[r2SCAN ΔSCF on r2SCAN+rVV10 geometries] hydroxylated (111)-oriented slab of bixbyite In2O3 with 3.4 bridged OH groups per nm², surface O atom (bonded to H and In, and to Mg of the adsorbate; 0.7 Å above the adsorbate-free surface's top heavy atom) beside the adsorbed product of the step O-H* + MgCp2 → O-Mg(C5H5)* + CpH, surface coverage 0.56 nm⁻² (remark: its lab check passed, but had no case like this; the product may have lower forms): O 1s core ionization energy (relative to the vacuum level of the surface with no adsorbate, calibrated using one experimental peak) = 535.82 eV, oxygen 1s core-electron binding energy shift (ΔCEBE) from the same level in the substrate = 1.95 eV, initial-state O 1s chemical shift referenced to the substrate signal = 0.35 eV, O 1s final-state shift vs. the substrate line = 1.60 eV
[RPBE on r2SCAN+rVV10 geometries] short-circuited metal-insulator-metal stack (metal: Mo(110), insulator: wurtzite Al0.67Sc0.33N(0001)), 8 cation planes thick, ordered alloy with zigzag chains of the rarer cation, bcc Mo strained to fit the film, abrupt single-domain model, with Ta in place of the metal of the electrode's first plane at its top interface, at the top electrode (remark: the same calculation in r2SCAN+rVV10 missed its lab check; includes any change in the interface's bonding): Φ_n(P away from electrode) − Φ_n(P toward electrode) = -0.66 eV
[DD-PBE0 on HSE06 geometries] m-hafnium dioxide, (Si_Hf + F_O) complex, charge 0, spin 1/2, on the O site with 3 Hf at a mean 2.08 Å, about C1 symmetry, nucleus: O with 1 Si at 1.72 Å and 2 Hf at 2.12 to 2.13 Å, 1.72 Å from the atom with the most spin (remark: the sign means little, as η is near 1): nuclear quadrupole coupling constant of ¹⁷O = -2.49 MHz
[r2SCAN + one-dimensional multiphonon theory with HSE06 coupling] anatase TiO2 [I41/amd], Co on Ti's site, net spin 1 μB at charge 0 and 2 μB at charge -1, in a metastable form at charge -1 (remark: the same atoms are lower as another defect; a lower electronic state was found; other routes probably dominate; depends on where the coupling is taken; such values missed their lab check badly, and real capture can be far faster): σ_n(T = 300 K) for direct multiphonon capture of an electron at a defect of charge 0 = 7.8e-18 cm²
[hybrid DFT (HSE06)] diamond cubic Si [Fd-3m], Se on Si's site next to interstitial Ni, charge +1, spin 1/2, about Cs symmetry, nucleus: Si with 3 Si at 2.33 to 2.34 Å and 1 Se at 2.49 Å, with the most spin (remark: probably depends on the cell's size): Voronoi spin population of the atom = 0.131 electrons, net s-electron spin within the atom's projector augmented-wave sphere = 0.004 electrons, site-projected net spin of p character (PAW sphere) = 0.047 electrons
[PBEsol on HSE06 geometries] β-trisilicon tetranitride [P6_3/m], (Hf_Si + Al_Si) complex, charge 0, spin 1/2, about Cs symmetry, nucleus: Si with 4 N at 1.69 to 1.76 Å, 3.63 Å from the atom with the most spin, mean of 2 alike: Voronoi spin population of the atom = 0.001 electrons
[LAK on r2SCAN geometries] amorphous Ga-Zn oxide (Ga:Zn = 1:1), O atom (bonded to 2 Ga and 2 Zn; 2.84 Å from the defect) at an O vacancy holding two H (charge 0; as two H on metals; the missing O was bonded to 1 Ga and 2 Zn; nearest metals Ga at 1.8 Å, Zn at 2.0 Å, Zn at 2.1 Å, Zn at 2.8 Å and Zn at 3.7 Å) (remark: such values missed their lab check; a learned potential made the glass): ¹⁷O NMR quadrupolar coupling parameter C_Q = 2.93 MHz
[hybrid DFT (HSE06)] beta-gallia, P_O, O site surrounded by 3 Ga atoms averaging 1.87 Å away, m_tot(q = +2) = 1 μB, m_tot(q = +1) = 0 μB, q = +2 not in its ground-state configuration (remark: one charge is never the lowest (negative U); the host also self-traps holes; such energies were too low in their lab check): E_em for hole capture at q = +1 (vertical, if radiative) = 0.09 eV, vertical photoionisation energy for hole release from charge state +2 = 2.24 eV
[HSE06 on r2SCAN geometries] Rh_i in amorphous GeO2, ground-state site in each structural model, averaged over models (remark: not checked against measurements; a learned potential made the glass): transition level ε(2+/3+) measured from the VBM = 0.88 eV, transition level ε(+/2+) measured from the VBM = 2.35 eV, transition level ε(0/+) measured from the VBM = 3.45 eV, transition level ε(-/0) measured from the VBM = 4.61 eV
[PBEsol on rescaled r2SCAN geometries] Al3 Hf1 [I4/mmm], free-standing (112) nanofilm (thickness 1.88 nm), D0₂₂ (tI8) structure, thickness 8 atomic layers (remark: this method missed its lab check on elements' work functions): work function = 4.05 eV
[rev-vdW-DF2//r2SCAN+rVV10] fluorinated m-ZrO2 (-111) surface with 18.0 F per nm², etch step *ZrF4 + HCl(g) → *ZrF4-Cl + H (on 1 O), where Cl is shared with Zr (HCl splitting its H-Cl bond), site Zr initially bonded to O at 1.97, 1.99, 2.24 Å and F at 2.02, 2.07, 2.16, 2.36 Å, 1.33 nm² cell (remark: not checked against measurements; a lower path may exist; the product is barely a minimum; the saddle may be that of another motion; the surface is metastable, as it has a lower form): ΔE‡_rev = 0.01 eV
[r2SCAN with HSE06 band edges] Al7 B1 N8 [Cm], Fe_i, ordered phase of the alloy, optimal growth conditions for incorporation, Fe chemical potential 0 eV relative to its elemental reference (remark: a lower state may be missing; not checked against measurements): defect formation energy of the +2 charge state for E_F at the valence band edge = -1.28 eV, defect formation energy of the +1 charge state for E_F at the valence band edge = 0.57 eV, defect formation energy of the 0 charge state for E_F at the valence band edge = 3.33 eV, defect formation energy of the -1 charge state for E_F at the valence band edge = 7.56 eV, defect formation energy of the -2 charge state for E_F at the valence band edge = 12.05 eV, defect formation energy of the -3 charge state for E_F at the valence band edge = 17.40 eV